Q: What does B2GP-PLYP-D3(BJ)//ωB97X-D3(BJ) give for the gas-phase dissociative electron attachment e⁻ + MoCpCl(CO)3 → MoCp(CO)3⁻ + Cl (remark: not checked against measurements)?
A: The thermodynamic threshold (T = 0 K) is 0.42 eV.

Q: What does harmonic transition-state theory on rev-vdW-DF2 give for the reaction Ta(CO)3* → Ta(CO)2* + CO* on Si-terminated TaSi2(10-12) (remark: this method missed its lab check on barriers)?
A: The log₁₀ of the forward rate constant kf (s⁻¹) at 200 °C is 8.3, the log₁₀ of the forward rate constant kf (s⁻¹) at 300 °C is 9.0, the log₁₀ of the forward rate constant kf (s⁻¹) at 400 °C is 9.5 and the lg(k_rev/s⁻¹) at 300 °C, site-normalised, unit coverages is 9.1.

Q: What does r²SCAN-D4//ωB97X-D3(BJ) give for the gas-phase dissociative electron attachment e⁻ + SnMe(OH)2 → Sn(OH)2 + CH3⁻ (remark: not checked against measurements)?
A: The thermodynamic threshold (T = 0 K) is 0.87 eV.

Task: estimate the B2GP-PLYP-D3(BJ)//ωB97X-D3(BJ) result for gaseous dmap (name: 1-dimethylamino-2-propoxyl radical).
Answer: AEA 1.89 eV

Q: What does HSE06 hybrid DFT give for AuTl2 in I4/mcm (after r2SCAN structural relaxation)?
A: The a-axis ρ₀λ figure of merit in the constant-mean-free-path approximation is 14.7 ×10⁻¹⁶ Ω m², the (ρ₀λ)_c, constant mean free path is 19.5 ×10⁻¹⁶ Ω m² and the resistivity-mean free path product ρλ in the constant-λ approximation (from the orientationally averaged conductivity) is 16.0 ×10⁻¹⁶ Ω m².

Task: estimate the r²SCAN+rVV10 result for a C atom (bonded to H and 2 C, and to Ru of the surface; one of 4 alike) of intact adsorbed CpH on bare RuAl(110) surface (areal coverage of 1.00 per square nanometer).
Answer: d(C–H) 1.08 Å, smallest bond length d(C–C) 1.43 Å, maximum C–C bond length 1.52 Å, length of the C-Ru bond to the substrate 2.19 Å and height z (z = 0 at the top heavy atom of the adsorbate-free surface) 2.3 Å

Task: estimate the harmonic transition-state theory on RPBE//rev-vdW-DF2 result for SiH2Cl2* dissociation to SiH2Cl* + Cl* at the (211) surface of rhodium (remark: it probably has a faster way to split; the saddle is mainly another motion than the bond's breaking; further bonds break past the saddle).
Answer: log10 of the reaction probability per gas-surface collision at 300 °C -5.6

Task: estimate the r²SCAN+rVV10 on rescaled rev-vdW-DF2 geometries result for one copper atom incorporated on the cobalt sublattice of CoSi at 0.1 Å below the Co/Si-terminated (100) face (remark: the same calculation in rev-vdW-DF2 missed its lab check on pure metals; the slab may have a lower magnetic state).
Answer: ΔE_seg (this site minus the equivalent site at 4.3 Å depth) -0.97 eV